Calculated properties

grain-boundary diffusion of the Ir self-interstitial atom in CsCl-type IrAl along the Σ3 (112) symmetric [1-10] tilt boundary by PBEsol (remark: not checked against measurements) → segregation energy from the same defect in bulk IrAl (negative if bound) -2.22 eV